| formula | space group | method | result | experiment |
|---|---|---|---|---|
| Sn2PbSi | R3m | PBE | elastic constant C13 21.49 GPa; elastic constant C33 72.20 GPa; elastic constant C44 19.47 GPa; ν_VRH 0.271; polycrystalline P-wave velocity 3.340 km s⁻¹; isotropic aggregate VS 1.871 km s⁻¹ | - |
| rhombohedral In2GaAl2P5 | R3m | PBEsol | elastic constant C13 42.31 GPa; elastic constant C33 149.9 GPa; elastic constant C44 34.89 GPa; ν_VRH 0.279; HV (empirical estimate) 6.032 GPa; polycrystalline P-wave velocity 5.866 km s⁻¹ | - |
| tetragonal Pt2LiIn | P4/mmm | PBEsol | elastic constant C13 124.6 GPa; elastic constant C33 199.3 GPa; elastic constant C44 77.20 GPa; unscreened plasma energy averaged over polarisation directions 7.096 eV; ab-plane unscreened plasma frequency 6.695 eV; Drude ħω_p (c-axis component) 7.838 eV | - |
| tetragonal LiAgIn2Se4 | I-4 | PBEsol | elastic constant C13 36.34 GPa; elastic constant C33 53.41 GPa; elastic constant C44 19.70 GPa | - |
| Li5AgO2S | P4/mmm | PBEsol | elastic constant C13 41.93 GPa; elastic constant C33 124.1 GPa; elastic constant C44 13.23 GPa | - |
| trigonal CdHgCa2S4 | P3m1 | PBE | elastic constant C13 32.71 GPa; elastic constant C33 64.49 GPa; elastic constant C44 5.72 GPa; ν_VRH 0.403; polycrystalline P-wave velocity 3.839 km s⁻¹; isotropic aggregate VS 1.547 km s⁻¹ | - |
| hexagonal InGaS2 | P-6m2 | optB88-vdW | elastic constant C13 11.00 GPa; elastic constant C33 32.01 GPa; elastic constant C44 10.25 GPa; ν_VRH 0.244 | - |
| trigonal NbMoN | P3m1 | PBEsol | elastic constant C13 219.4 GPa; elastic constant C33 431.1 GPa; elastic constant C44 96.24 GPa; unscreened plasma energy averaged over polarisation directions 6.336 eV; ab-plane unscreened plasma frequency 6.033 eV; Drude ħω_p (c-axis component) 6.901 eV | - |
| 1T-ZrTe2 | P-3m1 | LDA | elastic constant C13 16.03 GPa; elastic constant C33 55.00 GPa; elastic constant C44 20.50 GPa; ν_VRH 0.215 | - |
| trigonal HgZnS2 | P3m1 | PBE | elastic constant C13 39.35 GPa; elastic constant C33 114.8 GPa; elastic constant C44 19.30 GPa; ν_VRH 0.334; polycrystalline P-wave velocity 3.837 km s⁻¹; isotropic aggregate VS 1.918 km s⁻¹ | - |
| hexagonal In2TeSe | P6_3mc | r²SCAN+D3(BJ) | elastic constant C13 10.15 GPa; elastic constant C33 30.36 GPa; elastic constant C44 7.91 GPa; ν_VRH 0.264 | - |
| trigonal BeCd3Zn2S6 | P3m1 | PBEsol | elastic constant C13 48.47 GPa; elastic constant C33 141.6 GPa; elastic constant C44 20.04 GPa; ν_VRH 0.347; polycrystalline P-wave velocity 4.764 km s⁻¹; isotropic aggregate VS 2.307 km s⁻¹ | - |
| rhombohedral Y2ScGaN4 | R-3m | PBE | elastic constant C13 84.65 GPa; elastic constant C33 343.9 GPa; elastic constant C44 73.23 GPa | - |
| β-Sn | I41/amd | r2SCAN | elastic constant C13 34.17 GPa; elastic constant C33 87.47 GPa; elastic constant C44 26.35 GPa; ν_VRH 0.318 | C13 = 36.42 GPa (β, single crystal, 77 K), C33 = 87 GPa (tetragonal, single crystal, 298 K, adiabatic), C44 = 21.93 GPa (white tin, single crystal, 288 K), Poisson's ratio = 0.342 |
| tetragonal BaLiTeF | P4/nmm | LDA | elastic constant C13 34.09 GPa; elastic constant C33 46.64 GPa; elastic constant C44 33.72 GPa; ν_VRH 0.262; polycrystalline P-wave velocity 3.779 km s⁻¹; isotropic aggregate VS 2.146 km s⁻¹ | - |
| tetragonal Cr2Tl | I4/mmm | PBEsol | elastic constant C13 141.9 GPa; elastic constant C33 182.1 GPa; elastic constant C44 83.37 GPa; ν_VRH 0.315; polycrystalline P-wave velocity 4.751 km s⁻¹; isotropic aggregate VS 2.469 km s⁻¹ | - |